DFT results

| Compound | Symmetry | System | Theory | Remark | Result |
|---|---|---|---|---|---|
| rhombohedral BHf4N2 | R-3m, #166 | (0001) slab | RPBE | on (0001), with the saddle 1.81 eV below the gas | barrier to splitting gaseous CO in RPBE 0.00 eV |
| tetragonal Ni7P2Sn | I4/mmm, #139 | (116) slab | RPBE | on (116), C next to Ni, O to Ni and Sn | barrier to splitting gaseous CO in RPBE 1.97 eV; barrier to splitting adsorbed CO in RPBE 3.71 eV; transition-state energy for splitting CO in RPBE 1.97 eV; energy of CO's fragments side by side in RPBE 0.87 eV |
| tetragonal Ag2Li3 | P4/mmm, #123 | (001) slab | RPBE | on the first side of (001), with the saddle 0.20 eV below the gas | barrier to splitting gaseous CO in RPBE 0.00 eV |
| MnP-type AsMo | Pnma, #62 | (101) slab | RPBE | on (101), nearest to Mo | barrier to splitting gaseous CO in RPBE 1.82 eV; barrier to splitting adsorbed CO in RPBE 3.20 eV; transition-state energy for splitting CO in RPBE 1.82 eV; energy of CO's fragments side by side in RPBE -0.87 eV |
| tetragonal B2Co2Nd | I4/mmm, #139 | (001) slab | RPBE | on (001), C next to B, Co and Nd, O to B and Nd | barrier to splitting gaseous CO in RPBE 0.23 eV; barrier to splitting adsorbed CO in RPBE 1.61 eV; transition-state energy for splitting CO in RPBE 0.23 eV; energy of CO's fragments side by side in RPBE -2.05 eV |